Computed values

F-terminated amorphous HfO$_{2}$ (6.7 F nm⁻²), surface Hf atom (bonded to 5 O and F, and to O of the adsorbate; 3.4 Å below the adsorbate-free surface's top heavy atom) beside intact adsorbed MoO2Cl2, coverage 0.84 per nm² / r²SCAN+rVV10 (remark: one small patch, and a learned potential made the glass; the surface is metastable, as it has a lower form; at best metastable, as a reacted form is lower) / minimum Hf–O bond length 1.96 angstrom / longest Hf–O bond length 2.39 angstrom / hafnium–fluorine bond length 2.12 angstrom / bond length between surface Hf and adsorbate O 2.39 angstrom
reaction Hf(MeCp)(NH)* + H* → Hf(NH)* + MeCpH* on Hf/N-terminated HfN(100), MeCpH: 1-methylcyclopentadiene / optB88-vdW//rev-vdW-DF2 (remark: this method puts whole depositions too far uphill) / energy of reaction with all species adsorbed separately 1.67 eV
clean (111) surface of iridium, band of the skeletal bend at N bonded to two C and two Ir (mixed with the antisymmetric Ir-N stretch of N bonded to two C and two Ir; skeletal bend at Ir bonded to 9 Ir and N; the 2nd highest in wavenumber of 3 such; one mode per cell) at the reacting site before the step SiMe3* → SiMe2* + Me* (earlier: SiMe3(NMe2) dissociates at its bond to NMe2), 1.0 nm² cell / r²SCAN+rVV10 (remark: not checked against measurements) / IR intensity per cell from the dynamic dipole normal to the surface 0.0 km/mol
zinc-blende GaAs [F-43m], Si on Ga's site next to a vacancy of Ga, charge 0, spin 1, about C1 symmetry, nucleus: As with 3 Ga at 2.44 to 2.46 Å, 3.91 Å from the atom with the most spin / PBEsol on HSE06 geometries (remark: the ground state is unsure) / ⁷⁵As nuclear quadrupole coupling constant 24.9 MHz / ∫(ρ↑ − ρ↓) dV over the atom's Voronoi cell 0.321 electrons
amorphous GaZnO_x (Ga/Zn = 1/5), Zn atom (with a share of the trapped electrons; neighbours O at 1.99, 2.00 and 2.12 Å; nearest metal Ga at 2.43 Å; 2.71 Å from the defect) at interstitial H (charge -1; as a hydroxyl; nearest metals Zn at 2.4 Å, Zn at 2.6 Å, Zn at 2.7 Å, Zn at 2.7 Å and Zn at 2.7 Å) / r2SCAN (remark: a learned potential made the glass; metals trap two of the electrons, and in HSE06 such forms are almost never as stable as charge +1; includes a lasting rearrangement of the glass) / defect-induced increase in the s-electron population of the atom's sphere 0.07
hydroxylated wurtzite ZnO(0001) surface with 5.6 OH per nm² in bridge sites, surface Zn atom (bonded to 3 O, and to O of the adsorbate; 1.3 Å below the adsorbate-free surface's top heavy atom) beside the adsorbed product of the step O-SnMe3* + H2O → O-SnMe2(OH)* + CH4 (earlier: SnMe4 binds at O-H and loses Me as CH4), coverage 0.92 per nm² / PBEsol ΔSCF on r²SCAN+rVV10 geometries (remark: its lab check passed, but had no case like this; the slab has an unscreened polarization field; the slab's own field lowers the top's lines by roughly 0.2 eV against the substrate's; its calibration, in a metal, may not carry over; the product may have lower forms) / Zn 2p3/2 core ionization energy (relative to the vacuum level of the surface with no adsorbate, calibrated using one experimental peak) 1024.13 eV
cubic Y$_{2}$O$_{3}$ [No. 206], nickel atom occupying an yttrium lattice site, charge 0, spin 1/2, on the Y site with 6 O at a mean 2.28 Å, about Ci symmetry, nucleus: Y with 6 O at 2.20 to 2.35 Å, 4.0 Å from the atom with the most spin, mean of 2 alike / DD-PBE0 on HSE06 geometries / ∫(ρ↑ − ρ↓) dV over the atom's Voronoi cell 0.002 electrons
ferroelectric TaLiO$_{3}$ [No. 161], palladium atom occupying a tantalum lattice site / r2SCAN / Bader charge of the Pd atom in charge state +2 1.70 e / Bader charge of the Pd atom in charge state +1 1.71 e / Bader charge of the Pd atom in charge state -1 1.58 e / Bader charge of the Pd atom in charge state -2 1.36 e / Bader charge of the Pd atom in charge state -3 1.12 e / Bader charge of the Pd atom in charge state -4 0.77 e
an extra K atom in amorphous Ti42Si8N50, relaxed from the largest voids, mean over sites / r2SCAN (remark: not checked against measurements; a learned potential made the glass) / heat of solution relative to bulk K 0.89 eV
wurtzite GaN [P63mc], Be on Ga's site next to Zn on Ga's site, net spin 1 μB at charge +1 and 0 μB at charge 0 / HISS (remark: one charge is never the lowest (negative U); this method missed its lab check) / trap level E$_{t}$ − E$_{v}$ (+1/0) 1.00 eV / trap depth E$_{c}$ − E$_{t}$ (+1/0) 3.06 eV
second transition state in the aqueous oxidation of the Ge-Si bond of GeH$_{2}$(SiH$_{3}$)-SiH$_{3}$ (a cluster model of SiGe) by H$_{2}$O$_{2}$, 1 further explicit water, etchant at 1 mol/L, multistep oxidation; at this point: Ge-O forms, Ge-Si breaks and O-O breaks / ωB97M-V/SMD//B3LYP-D4 / Wiberg bond index (WBI) for the Ge-Si bond to the departing group 0.85 / partial charge on the central Ge from IAO population analysis 0.02 e / IAO-derived partial atomic charge on the Si being displaced 0.59 e / Wiberg bond index of the forming Ge–O bond 0.09
reaction of adsorbed PtF with adsorbed H to give adsorbed Pt and adsorbed HF on the (111) surface of platinum / RPBE//rev-vdW-DF2 (remark: this method puts whole depositions too far uphill) / energy of reaction with all species adsorbed separately 0.33 eV
low-cristobalite SiO$_{2}$(101) (single-silanol coverage: 4.9 nm⁻²), band of the O-H stretch of weakly hydrogen-bonded OH bonded to Si (the 2nd highest in wavenumber of 3 such; one mode per cell) at the reacting site after the step O-H* + HfI4 → O-HfI3* + HI, 1.6 nm² cell / PBEsol (remark: not checked against measurements; the product may have lower forms; rough, from few k-points) / in-plane IR intensity per cell (x + y) 410 km/mol
oxygen interstitial near the heterointerface of an amorphous HfO$_{2}$ film on amorphous In$_{2}$O$_{3}$, 6.9 Å into the amorphous In2O3 from interface 1, bonded to 2 O at charge +2, bonded to 4 In at charge -2 / r2SCAN (remark: one site in one model; a metastable level in HSE06; the glass itself may hold the carrier; its depth differs with its charge; the same calculation in HSE06 missed its lab check) / (+2/+1) charge transition level above the a-In$_{2}$O$_{3}$ VBM 0.54 eV / (+1/0) charge transition level above the a-In$_{2}$O$_{3}$ VBM 0.63 eV / (-1/-2) charge transition level above the a-In$_{2}$O$_{3}$ VBM 0.63 eV
polar Pca2₁ phase of HfO$_{2}$ with 3.12 cat.% Y and 3.12 cat.% P, stress-free, one quasi-random Hf30YPO64 cell, uniform polarization reversal through the tetragonal structure / r²SCAN+rVV10 (remark: not checked against measurements; probably an upper bound) / energy barrier for polarization reversal 30.2 meV per formula unit
α-Al$_{2}$O$_{3}$(0001) chlorinated to 5.1 terminal Cl and 5.1 bridging OH per nm², surface Al atom (bonded to 3 O and 2 Cl; 1.9 Å below the adsorbate-free surface's top heavy atom) beside the adsorbed product of the step O-H* + Zr(NMe2)4 → O-Zr(NMe2)3* + HNMe2, coverage 0.73 per nm² / HSE06 ΔSCF on r²SCAN+rVV10 geometries (remark: its lab check passed, but had no case like this; the product may have lower forms) / ΔBE(Al 2p3/2) vs. the substrate peak 0.09 eV